Simulation summary

crystal	symmetry	theory	result
LaFeSn	P4/nmm	DFT (r2SCAN)	ρλ along the worst axis 41.5 ×10⁻¹⁶ Ω m²
intermetallic LiGdNiPb	F-43m, no. 216	hybrid DFT (HSE06)	computed band gap E_g 0.4 eV